r2SCAN predicts that trigonal intermetallic AuCoSn2 (P3m1) has a DOS within ~0.4 eV of E_F of 0.622 states/eV per atom.
PBEsol predicts that tetragonal lutetium nickel phosphide LuNi4P2 (P4_2/mnm) (+1.5% biaxial strain in the (100) plane) has a DOS within ~0.4 eV of E_F of 0.685 states/eV per atom, an energy difference ΔE with respect to the unstrained lattice of 4.749 meV atom⁻¹ and an average in-plane stress (σ_xx + σ_yy)/2 (tensile > 0) of 4.132 GPa.
r2SCAN gives RuGe2 (Cmce) (+1% biaxial strain in the (001) plane) a DOS within ~0.4 eV of E_F of 0.548 states/eV per atom, an energy difference ΔE with respect to the unstrained lattice of 1.447 meV atom⁻¹ and an average in-plane stress (σ_xx + σ_yy)/2 (tensile > 0) of 1.425 GPa.
vdW-DF gives orthorhombic intermetallic Fe2Co2PtNi (Amm2) (+2% biaxial strain in the (001) plane) a DOS within ~0.4 eV of E_F of 0.945 states/eV per atom, a spin polarisation near the Fermi level of -61.27 % and a maximum local spin moment of 2.817 μ_B.
RPBE gives spinel Co3S4 a DOS within ~0.4 eV of E_F of 0.675 states/eV per atom.
WC predicts that trigonal platinum antimonide PtSb2 (P31m) (on the lattice of PtBi2) has a DOS within ~0.4 eV of E_F of 0.438 states/eV per atom.
optB88-vdW predicts that orthorhombic Pt10In2CSe (Pmmm) has a DOS within ~0.4 eV of E_F of 0.407 states/eV per atom.
PBEsol predicts that monoclinic Ti4Ni4GeSi3 (Pm) (at 8 GPa) has a DOS within ~0.4 eV of E_F of 0.500 states/eV per atom.